DFT results

V_O–S complex near the a-Al2O3/a-InGa3Zn2O8 interface (0.3 Å from interface 1 on the amorphous InGa3Zn2O8 side) was studied in HISS (remark: one site in one model; a metastable level in HSE06; includes a wider rearrangement of the stack; an unsure charge correction; the same calculation in HSE06 missed its lab check), where its Fermi level above the amorphous InGa3Zn2O8 VBM at which charge states +3 and +2 have equal formation energy equals 1.67 eV. an O vacancy with added 2 H near the interface of amorphous HfO2 on amorphous InGa3Zn2O8 (1.0 Å into the amorphous HfO2 from interface 1) was studied in HISS (remark: one site in one model; one charge is only metastable; the passivant doesn't stay bonded at the defect; includes a wider rearrangement of the stack; the same calculation in HSE06 missed its lab check), where its Fermi level above the amorphous InGa3Zn2O8 VBM at which charge states +4 and +3 have equal formation energy equals 6.25 eV.